Compound	Symmetry	Theory	Result	measured
Ta	P2/m	PBEsol	theoretical density 16.94 g/cc; signed distance to the hull of all other phases (positive above) 40 meV/atom; DOS at the Fermi level 1.20 per eV per atom	Ta (cubic, Im-3m): density = 16.6 g/cm³
Co4N9Sr10	P4/n	r2SCAN	theoretical density 4.42 g/cc; signed distance to the hull of all other phases (positive above) 61 meV/atom; atomisation energy per atom 4.10 eV/atom	-
Al5Ga4Sb9	C2	r2SCAN+rVV10	theoretical density 4.83 g/cc; signed distance to the hull of all other phases (positive above) 3 meV/atom; atomisation energy per atom 3.33 eV/atom	-
As2Sb4Se3	C2/m	r2SCAN+rVV10	theoretical density 5.83 g/cc; signed distance to the hull of all other phases (positive above) 76 meV/atom; atomisation energy per atom 2.91 eV/atom; DOS at the Fermi level 0.04 per eV per atom	-
Cu3Si	I4/mmm	r2SCAN	theoretical density 7.83 g/cc; signed distance to the hull of all other phases (positive above) 35 meV/atom; atomisation energy per atom 4.13 eV/atom; DOS at the Fermi level 0.23 per eV per atom	-
N2ScTi	R-3m	r2SCAN	theoretical density 4.88 g/cc; signed distance to the hull of all other phases (positive above) -1 meV/atom; atomisation energy per atom 6.63 eV/atom	-
B4Pm	P4/mbm	r2SCAN	theoretical density 5.87 g/cc; signed distance to the hull of all other phases (positive above) -85 meV/atom; DOS at the Fermi level 0.09 per eV per atom	-
Hf2Sb3Zn	P-4m2	r2SCAN	theoretical density 9.86 g/cc; signed distance to the hull of all other phases (positive above) 0 meV/atom; atomisation energy per atom 4.09 eV/atom; DOS at the Fermi level 0.45 per eV per atom	-